amorphous Si80B20 oxynitride with 72% N / r2SCAN+rVV10 (remark: a learned potential made the glass; this method failed its lab check; its conductivities tend to be low) / Allen–Feldman thermal conductivity κAF at T = 100 K 0.456 W m-1 K-1 / Allen–Feldman thermal conductivity κAF at T = 150 K 0.732 W m-1 K-1 / Allen–Feldman thermal conductivity κAF at T = 200 K 0.948 W m-1 K-1 / Allen–Feldman thermal conductivity κAF at T = 250 K 1.11 W m-1 K-1 / Allen–Feldman thermal conductivity κAF at T = 400 K 1.40 W m-1 K-1 / Allen–Feldman thermal conductivity κAF at T = 500 K 1.51 W m-1 K-1
non-crystalline 58.7Ta2O5-41.3SiO2 (mol%) / r2SCAN+rVV10 (remark: a learned potential made the glass; this method failed its lab check; its conductivities tend to be low) / Allen–Feldman thermal conductivity κAF at T = 600 K 0.705 W m-1 K-1
amorphous As8Te84Se8 / r2SCAN+rVV10 (remark: a learned potential made the glass; this method failed its lab check; its conductivities tend to be low) / Allen–Feldman thermal conductivity κAF at T = 100 K 0.138 W m-1 K-1 / Allen–Feldman thermal conductivity κAF at T = 150 K 0.143 W m-1 K-1 / Allen–Feldman thermal conductivity κAF at T = 200 K 0.144 W m-1 K-1 / Allen–Feldman thermal conductivity κAF at T = 250 K 0.145 W m-1 K-1 / Allen–Feldman thermal conductivity κAF at T = 400 K 0.146 W m-1 K-1 / Allen–Feldman thermal conductivity κAF at T = 500 K 0.146 W m-1 K-1
non-crystalline 58ZrO2-23SiO2-19TiO2 (mol%) / r2SCAN+rVV10 (remark: a learned potential made the glass; this method failed its lab check; its conductivities tend to be low) / Allen–Feldman thermal conductivity κAF at T = 600 K 1.08 W m-1 K-1
non-crystalline Si0.55Al0.45O0.925N0.567 / r2SCAN+rVV10 (remark: a learned potential made the glass; this method failed its lab check; its conductivities tend to be low) / Allen–Feldman thermal conductivity κAF at T = 600 K 1.57 W m-1 K-1
non-crystalline 60TiO2-25Lu2O3-15ZrO2 (mol%) / r2SCAN+rVV10 (remark: a learned potential made the glass; this method failed its lab check; its conductivities tend to be low) / Allen–Feldman thermal conductivity κAF at T = 600 K 1.02 W m-1 K-1
non-crystalline Si60B11N21H8 (ρ = 2.279 g/cm³) / r2SCAN+rVV10 (remark: a learned potential made the glass; the alloy has partly unmixed; this method failed its lab check; its conductivities tend to be low) / Allen–Feldman thermal conductivity κAF at T = 100 K 0.384 W m-1 K-1 / Allen–Feldman thermal conductivity κAF at T = 150 K 0.525 W m-1 K-1 / Allen–Feldman thermal conductivity κAF at T = 200 K 0.611 W m-1 K-1 / Allen–Feldman thermal conductivity κAF at T = 250 K 0.665 W m-1 K-1 / Allen–Feldman thermal conductivity κAF at T = 400 K 0.741 W m-1 K-1 / Allen–Feldman thermal conductivity κAF at T = 500 K 0.763 W m-1 K-1
non-crystalline 55Ta2O5-15.3Nb2O5-9.9Bi2O3-19.8GeO2 (mol%) / r2SCAN+rVV10 (remark: a learned potential made the glass; this method failed its lab check; its conductivities tend to be low) / Allen–Feldman thermal conductivity κAF at T = 100 K 0.343 W m-1 K-1 / Allen–Feldman thermal conductivity κAF at T = 150 K 0.458 W m-1 K-1 / Allen–Feldman thermal conductivity κAF at T = 200 K 0.539 W m-1 K-1 / Allen–Feldman thermal conductivity κAF at T = 250 K 0.598 W m-1 K-1 / Allen–Feldman thermal conductivity κAF at T = 400 K 0.700 W m-1 K-1 / Allen–Feldman thermal conductivity κAF at T = 500 K 0.734 W m-1 K-1
non-crystalline In11Ag7Se52Te30 / r2SCAN+rVV10 (remark: a learned potential made the glass; this method failed its lab check; its conductivities tend to be low) / Allen–Feldman thermal conductivity κAF at T = 600 K 0.158 W m-1 K-1
glassy Si$_{0.42}$Al$_{0.23}$Mg$_{0.23}$Sr$_{0.12}$O$_{0.7}$N$_{0.55}$ / r2SCAN+rVV10 (remark: a learned potential made the glass; this method failed its lab check; its conductivities tend to be low) / Allen–Feldman thermal conductivity κAF at T = 100 K 0.440 W m-1 K-1 / Allen–Feldman thermal conductivity κAF at T = 150 K 0.661 W m-1 K-1 / Allen–Feldman thermal conductivity κAF at T = 200 K 0.820 W m-1 K-1 / Allen–Feldman thermal conductivity κAF at T = 250 K 0.934 W m-1 K-1 / Allen–Feldman thermal conductivity κAF at T = 400 K 1.12 W m-1 K-1 / Allen–Feldman thermal conductivity κAF at T = 500 K 1.19 W m-1 K-1
non-crystalline 32Ga2O3-32In2O3-36.1ZnO (mol%) / r2SCAN+rVV10 (remark: a learned potential made the glass; this method failed its lab check; its conductivities tend to be low) / Allen–Feldman thermal conductivity κAF at T = 600 K 0.876 W m-1 K-1
non-crystalline C91H9 (ρ = 3.464 g/cm³) / r2SCAN+rVV10 (remark: a learned potential made the glass; the glass is under strong stress; this method failed its lab check; its conductivities tend to be low) / Allen–Feldman thermal conductivity κAF at T = 100 K 0.475 W m-1 K-1 / Allen–Feldman thermal conductivity κAF at T = 150 K 0.999 W m-1 K-1 / Allen–Feldman thermal conductivity κAF at T = 200 K 1.57 W m-1 K-1 / Allen–Feldman thermal conductivity κAF at T = 250 K 2.12 W m-1 K-1 / Allen–Feldman thermal conductivity κAF at T = 400 K 3.39 W m-1 K-1 / Allen–Feldman thermal conductivity κAF at T = 500 K 3.92 W m-1 K-1
non-crystalline 70ZrO2-30TiO2 (mol%) / r2SCAN+rVV10 (remark: a learned potential made the glass; this method failed its lab check; its conductivities tend to be low) / Allen–Feldman thermal conductivity κAF at T = 100 K 0.502 W m-1 K-1 / Allen–Feldman thermal conductivity κAF at T = 150 K 0.733 W m-1 K-1 / Allen–Feldman thermal conductivity κAF at T = 200 K 0.899 W m-1 K-1 / Allen–Feldman thermal conductivity κAF at T = 250 K 1.02 W m-1 K-1 / Allen–Feldman thermal conductivity κAF at T = 400 K 1.20 W m-1 K-1 / Allen–Feldman thermal conductivity κAF at T = 500 K 1.25 W m-1 K-1
non-crystalline 57.3Al2O3-29.1SiO2-13.7La2O3 (mol%) / r2SCAN+rVV10 (remark: a learned potential made the glass; this method failed its lab check; its conductivities tend to be low) / Allen–Feldman thermal conductivity κAF at T = 100 K 0.429 W m-1 K-1 / Allen–Feldman thermal conductivity κAF at T = 150 K 0.644 W m-1 K-1 / Allen–Feldman thermal conductivity κAF at T = 200 K 0.804 W m-1 K-1 / Allen–Feldman thermal conductivity κAF at T = 250 K 0.921 W m-1 K-1 / Allen–Feldman thermal conductivity κAF at T = 400 K 1.12 W m-1 K-1 / Allen–Feldman thermal conductivity κAF at T = 500 K 1.18 W m-1 K-1
non-crystalline Hf0.8Al0.11Zr0.09O1.439N0.337 / r2SCAN+rVV10 (remark: a learned potential made the glass; this method failed its lab check; its conductivities tend to be low) / Allen–Feldman thermal conductivity κAF at T = 100 K 0.389 W m-1 K-1 / Allen–Feldman thermal conductivity κAF at T = 150 K 0.541 W m-1 K-1 / Allen–Feldman thermal conductivity κAF at T = 200 K 0.662 W m-1 K-1 / Allen–Feldman thermal conductivity κAF at T = 250 K 0.752 W m-1 K-1 / Allen–Feldman thermal conductivity κAF at T = 400 K 0.901 W m-1 K-1 / Allen–Feldman thermal conductivity κAF at T = 500 K 0.948 W m-1 K-1
non-crystalline C75H25 (ρ = 1.807 g/cm³) / r2SCAN+rVV10 (remark: a learned potential made the glass; this method failed its lab check; its conductivities tend to be low) / Allen–Feldman thermal conductivity κAF at T = 100 K 0.359 W m-1 K-1 / Allen–Feldman thermal conductivity κAF at T = 150 K 0.591 W m-1 K-1 / Allen–Feldman thermal conductivity κAF at T = 200 K 0.806 W m-1 K-1 / Allen–Feldman thermal conductivity κAF at T = 250 K 0.995 W m-1 K-1 / Allen–Feldman thermal conductivity κAF at T = 400 K 1.40 W m-1 K-1 / Allen–Feldman thermal conductivity κAF at T = 500 K 1.56 W m-1 K-1